Calculations on Sc₂AsSb (P6₃/mmc) with HSE06 (remark: doubtful) yield an average DOS within approximately ±0.4 eV of the Fermi level of 0.132 states/eV per atom.
Calculations on the point defect Cl_N in molybdenum mononitride (P6₃/mmc) (doped with 25% chlorine) with WC yield an average DOS within approximately ±0.4 eV of the Fermi level of 0.535 states/eV per atom.
Calculations on γ-titanium aluminide with PBEsol+SOC yield an average DOS within approximately ±0.4 eV of the Fermi level of 0.894 states/eV per atom.
Calculations on Rh substituting for Ir (next to 12 Ir) in Ir3Cu (P4/mmm) (8.33% Rh) with LDA yield an average DOS within approximately ±0.4 eV of the Fermi level of 0.867 states/eV per atom.
With HSE06, we obtain for Ca2Pt3CuGa4 (P-4m2) an average DOS within approximately ±0.4 eV of the Fermi level of 0.410 states/eV per atom.
With r2SCAN, we obtain for the In-Ag-Al compound InAg₆Al (P4/mmm) an average DOS within approximately ±0.4 eV of the Fermi level of 0.276 states/eV per atom.
Calculations on the point defect Sn_Ti (next to 4 C and 2 N) in HfTi₃C₂N₂ (P4/mmm) (1 in every 12 substituted) with PBEsol yield an average DOS within approximately ±0.4 eV of the Fermi level of 0.296 states/eV per atom.
With r2SCAN+rVV10+SOC, we obtain for the point defect Zn_Ge (site 1 of 2) in dinickel germanide (P-62m) (1 in every 9 substituted) an average DOS within approximately ±0.4 eV of the Fermi level of 0.633 states/eV per atom.